orthorhombic YNiGa (Pnma) (geometry optimized at the r²SCAN level, axis convention b < a < c) was studied in r2SCAN + Boltzmann transport with a constant mean free path (remark: this method missed its lab check), where its apparent Hall density at T = 295 K based on the magnitude of the average RH equals 2.25 ×10²² cm⁻³ and its Hall mobility per nm of mean free path at 295 K equals 1.75 cm2/V·s.

A vacancy of O in theta-Al2O3 (C2/m) (in its lowest form at each charge) was studied in DFT (r2SCAN) (remark: the supercell may bias an open shell's anisotropy; not checked against measurements), where its strain derivative of the defect formation energy, dE_f/dε, for biaxial tension in the (001) plane, q = -1, EF at the VBM equals 21 meV/% and its formation energy strain slope, uniaxial tension ∥ [100], q = -1, EF − E_VBM = 0 equals -19 meV/%.